First-principles data

[VASP (mBJ)] cubic (3C) C drift region of thickness 10 µm and dopant density 7 × 10^15 cm^-3 (remark: an upper limit): tunneling current density at breakdown (log10) = -20 A/cm²
[VASP (mBJ)] 30 µm of 3C-BN, doped to 2e15 cm⁻³ (remark: an upper limit): tunneling current density at breakdown (log10) = -20 A/cm²
[Quantum ESPRESSO (PBE)] 10-micron zincblende BN film with a doping level of 2 x 10^15 cm^-3 (remark: an upper limit): tunneling current density at breakdown (log10) = -20 A/cm²
[band-to-band tunnelling in the simulated diode, from HSE06-matched PBE bands] 0.6 µm, 2×10¹⁵ cm⁻³ doped AlAs layer (remark: an upper limit): tunneling current density at breakdown (log10) = -20 A/cm²
[VASP (mBJ)] 1.6 µm, 1×10¹⁵ cm⁻³ doped GaP layer (remark: an upper limit): tunneling current density at breakdown (log10) = -20 A/cm²
[VASP (mBJ)] 0.5 µm, 2×10¹⁵ cm⁻³ doped AlGaAs2 layer (remark: an upper limit): tunneling current density at breakdown (log10) = -20 A/cm²
[Band-to-band tunnelling model with HSE06 gap and PBE momentum matrix elements] 30-micron zincblende GaN film with a doping level of 2 x 10^15 cm^-3 (remark: an upper limit): tunneling current density at breakdown (log10) = -20 A/cm²
[VASP (mBJ)] 1 µm of AlP, doped to 1e15 cm⁻³ (remark: an upper limit): tunneling current density at breakdown (log10) = -20 A/cm²
[Band-to-band tunnelling model with HSE06 gap and PBE momentum matrix elements] cubic (3C) SiC film 10 microns thick with a dopant density of 1 x 10^16 cm^-3 (remark: an upper limit): tunneling current density at breakdown (log10) = -20 A/cm²
[VASP (mBJ)] 20 µm of 2H-BP, doped to 2e15 cm⁻³ (remark: an upper limit): tunneling current density at breakdown (log10) = -20 A/cm²
[VASP (PBE)] 1 × 10¹⁶ cm⁻³ doped, 0.8 µm thick (GeSi)(Si) layer (remark: an upper limit): tunneling current density at breakdown (log10) = -20 A/cm²
[VASP (mBJ)] 1.05 µm of GeSi, doped to 1e15 cm⁻³ (remark: an upper limit): tunneling current density at breakdown (log10) = -20 A/cm²